Simulation summary

DFT (LDA) gives orthorhombic intermetallic WMo₂ (010) in Fmmm, #69 (t_film = 11.1 Å) (remark: doubtful: it includes the strain energy of another functional's geometry) a surface energy of 3.34 J/m².

DFT-PBE predicts that the (100) surface of MgCd4Te5 in Imm2 (9.3 Å film) has a surface energy of 0.22 J/m².

DFT-PBE predicts that orthorhombic CuSeS (100) in Pca2₁, #29 (t_film = 12.0 Å) has a surface energy of 0.16 J/m².

PET-MAD-S 1.6 (machine-learned potential) predicts that trigonal ordered Cd₀.₅Zn₀.₅Se (112̄0) in P3m1, #156 (t_film = 6.2 Å) has a surface energy of 0.35 J/m².

DFT (LDA) gives cementite-type Pd₃P (010) (t_film = 11.1 Å) (remark: doubtful: it includes the strain energy of another functional's geometry) a surface energy of 1.81 J/m².

EAM (force field) gives the (11-20) surface of AgAl in R-3m (5.8 Å film) a surface energy of 1.12 J/m².

DFT (LDA) gives beta-germanium nitride (0001) (t_film = 4.6 Å) (remark: doubtful: it includes the strain energy of another functional's geometry) a surface energy of 2.41 J/m².

DFT-PBE predicts that rhombohedral Zr₂CN (112̄0) in R3̄m, #166 (t_film = 4.9 Å) (remark: doubtful: it includes the strain energy of another functional's geometry) has a surface energy of 3.12 J/m².

DFT-PBEsol predicts that the (010) surface plane of orthorhombic CoNiSi₂ (cobalt nickel silicide) in Pmc2₁, #26 (t_film = 17.3 Å) has a surface energy of 3.30 J/m².

PET-MAD-S 1.6+D3(BJ) (machine-learned potential) predicts that the (100) surface of InGaAlSb3 in Imm2 (6.7 Å film) has a surface energy of 0.69 J/m².

DFT-PBE predicts that rhombohedral Si₂CGe (112̄0) in R3m, #160 (t_film = 7.1 Å) has a surface energy of 1.10 J/m².

DFT (LDA) gives the (010) surface of TiMoPt2Ni2 in Cm (6.8 Å film) (remark: doubtful: it includes the strain energy of another functional's geometry) a surface energy of 3.08 J/m².